DFT results

Task: estimate the r2SCAN result for an interstitial Ir atom (Ir_i) in baddeleyite-type hafnium dioxide (net spin 1 μB at charge +4 and 0 μB at charge +3) (remark: an unsure charge correction; the host also self-traps holes; such energies were too low in their lab check).
Answer: vertical photoionization energy (hole release from charge +4) 1.03 eV

Task: estimate the PBEsol result for In/Sb co-substituted anatase TiO2 with 4 In and 4 Sb on the Ti sublattice per 8 f.u. (lowest arrangement found, stress-free, space group I-4m2, the ideal anatase cell's axes a ≤ b, single domain at 0 K and fixed strain) (remark: the same calculation in r2SCAN+rVV10 missed its lab check).
Answer: permittivity between fields of ±1 MV/cm (along b) 11.3, polarization induced by 1 MV/cm (along b) 0.92 μC/cm² and energy density stored at 1 MV/cm (along b) 0.46 J/cm³

Task: estimate the B2GP-PLYP-D3(BJ)//ωB97X-D3(BJ) result for the gas-phase ion-pair formation e⁻ + WCl5(C2H4) → WCl4(C2H4)⁺ + Cl⁻ + e⁻ (remark: not checked against measurements).
Answer: thermochemical threshold energy at 0 K 7.00 eV

Q: What does r2SCAN+rVV10 give for the polar Pca2₁ phase of HfO2 with 6.25 cat.% Al and compensating vacancies on 1.56% of O sites ((111) film at 0% biaxial strain, one quasi-random Hf30Al2O63 cell, single domain, axis 1 the long one and 3 along the polarization as counted from fluorite)?
A: The clamped-ion piezoelectric constant e33 is 0.55 C/m², the internal-strain part of the piezoelectric constant e33 is -2.10 C/m² and the clamped-ion elastic constant C33 is 462 GPa.